First-principles data

GaSb(100)/MoO3(100) heterojunction | r2SCAN+rVV10 with HSE06 band edges | valence offset (film less substrate) 3.12 eV | conduction offset (film less substrate) 0.53 eV
ZnSnP2(110)/CuAlSe2(110) heterojunction | r2SCAN+rVV10 with HSE06 band edges (remark: not checked against measurements) | valence offset (film less substrate) 0.35 eV | conduction offset (film less substrate) -0.24 eV
CaPtF6(01-12)/Ba3MgNb2O9(0001) heterojunction | r2SCAN+rVV10 with HSE06 band edges | valence offset (film less substrate) -2.64 eV | conduction offset (film less substrate) -2.25 eV
MgMoO4(110)/MgH2(101) heterojunction | r2SCAN+rVV10 with HSE06 band edges | valence offset (film less substrate) -1.66 eV | conduction offset (film less substrate) -1.42 eV
BiFeO3(11-20)/CaF2(110) heterojunction | r2SCAN+rVV10 with HSE06 band edges | valence offset (film less substrate) 3.18 eV | conduction offset (film less substrate) -2.93 eV
R-3c RhF3(01-12) on Cmc21 Si2N2O(110) | r2SCAN+rVV10 with HSE06 band edges | valence offset (film less substrate) -0.38 eV | conduction offset (film less substrate) -3.82 eV
BP(111)B/hexagonal BN(0001) heterojunction | r2SCAN+rVV10 with HSE06 band edges | valence offset (film less substrate) 1.02 eV | conduction offset (film less substrate) -2.55 eV
R3m ZrCl2(0001) on P41212 SiO2(101) | r2SCAN+rVV10 with HSE06 band edges | valence offset (film less substrate) 4.33 eV | conduction offset (film less substrate) -1.85 eV
rhombohedral BaTiO3(11-20)/SnO2(100) heterojunction | r2SCAN+rVV10 with HSE06 band edges | valence offset (film less substrate) 0.46 eV | conduction offset (film less substrate) 1.27 eV
LaOF(001)/t-HfO2(001) heterojunction | r2SCAN+rVV10 with HSE06 band edges | valence offset (film less substrate) 0.69 eV | conduction offset (film less substrate) 0.77 eV
trigonal Si3N4(10-10)/cubic GaN(110) heterojunction | r2SCAN+rVV10 with HSE06 band edges | valence offset (film less substrate) -0.45 eV | conduction offset (film less substrate) 2.69 eV [experiment: the interface of GaN with Si3N4: conduction band offset 2.5 eV (Si3N4's edge is the higher, MBE film, in situ XPS); the interface of Si3N4 with GaN: valence band offset 0.5 eV (Si3N4's edge is the higher)]
R-3m BaNiF6(11-20) on Immm Rb2PtS2(011) | r2SCAN+rVV10 with HSE06 band edges | valence offset (film less substrate) -3.13 eV | conduction offset (film less substrate) -1.56 eV
CuInSe2(103)/CuInS2(103) heterojunction, coincidence cell 3 | r2SCAN+rVV10 (remark: not checked against measurements) | valence offset (film less substrate) 0.13 eV | conduction offset (film less substrate) -0.21 eV [experiment: the interface of CuInS2 with CuInSe2: valence band offset 0.87 eV (in size, core-level XPS)]
ZnSiAs2(101)/AgAlS2(101) heterojunction | r2SCAN+rVV10 with dielectric-dependent hybrid r2SCAN band edges (remark: this method missed its lab check) | valence offset (film less substrate) 1.25 eV | conduction offset (film less substrate) -0.78 eV
Pnma Sn2S3(001) on P42/mnm SnO2(110) | r2SCAN+rVV10 with HSE06 band edges | valence offset (film less substrate) 2.71 eV | conduction offset (film less substrate) 1.08 eV
LuVO4(100)/GaS(0001) heterojunction | r2SCAN+rVV10 with HSE06 band edges | valence offset (film less substrate) -2.47 eV | conduction offset (film less substrate) -0.32 eV
Fm-3m KCl(100) on P-3m1 Mg3Sb2(10-11) | r2SCAN+rVV10 with HSE06 band edges | valence offset (film less substrate) -4.50 eV | conduction offset (film less substrate) 1.58 eV
FeAs2(001)/Ba2Bi2O5(100) heterojunction | r2SCAN+rVV10 with HSE06 band edges | valence offset (film less substrate) 1.45 eV | conduction offset (film less substrate) 0.05 eV
KNdS2(10-14)/CdSnAs2(110) heterojunction | r2SCAN+rVV10 with HSE06 band edges (remark: 4f levels left out) | valence offset (film less substrate) -1.24 eV | conduction offset (film less substrate) 1.64 eV
CsHgF3(100)/In2O3(100) heterojunction | r2SCAN+rVV10 with HSE06 band edges | valence offset (film less substrate) 0.29 eV | conduction offset (film less substrate) 0.02 eV
ZnSnAs2(110)/AgInSe2(110) heterojunction | r2SCAN+rVV10 with HSE06 band edges (remark: not checked against measurements) | valence offset (film less substrate) 0.54 eV | conduction offset (film less substrate) 0.30 eV
hexagonal GaN(10-10)/CaMoO4(101) heterojunction | r2SCAN+rVV10 with HSE06 band edges | valence offset (film less substrate) 2.02 eV | conduction offset (film less substrate) 0.40 eV
LaP(100)/SiO2(001) [I-42d] heterojunction | r2SCAN+rVV10 with HSE06 band edges | valence offset (film less substrate) 4.31 eV | conduction offset (film less substrate) -3.44 eV
F-43m ZnS(110) on R-3m NaYS2(10-14) | r2SCAN+rVV10 with HSE06 band edges | valence offset (film less substrate) 0.54 eV | conduction offset (film less substrate) 0.76 eV
MgSiN2(100)/Y6WO12(01-12) heterojunction | r2SCAN+rVV10 with HSE06 band edges | valence offset (film less substrate) 1.69 eV | conduction offset (film less substrate) 2.86 eV
Pna21 ZnSiN2(100) on P-3m1 HfS2(0001) | r2SCAN+rVV10 with HSE06 band edges | valence offset (film less substrate) -0.31 eV | conduction offset (film less substrate) 2.72 eV
BaSrTi2O6(100) [perovskite (110)]/AgInS2(110) heterojunction | r2SCAN+rVV10 with HSE06 band edges | valence offset (film less substrate) -2.25 eV | conduction offset (film less substrate) -0.40 eV
InGaP2(100) [zincblende (110)]/AlGaAs2(100) [zincblende (110)] heterojunction | r2SCAN+rVV10 with dielectric-dependent hybrid r2SCAN band edges (remark: not checked against measurements) | valence offset (film less substrate) -0.07 eV | conduction offset (film less substrate) -0.03 eV
La2Zr2O7(110)/CuAlSe2(110) heterojunction | r2SCAN+rVV10 with HSE06 band edges | valence offset (film less substrate) -2.23 eV | conduction offset (film less substrate) 1.01 eV
YScO3(001)/LaInO3(100) heterojunction | r2SCAN+rVV10 with HSE06 band edges | valence offset (film less substrate) -0.26 eV | conduction offset (film less substrate) 1.69 eV
SrV2O6(100)/GeSb2Te4(0001) heterojunction | r2SCAN+rVV10 with HSE06 band edges | valence offset (film less substrate) -3.87 eV
cubic CdS(110)/GaAs(110) heterojunction | r2SCAN+rVV10 with HSE06 band edges | valence offset (film less substrate) -1.43 eV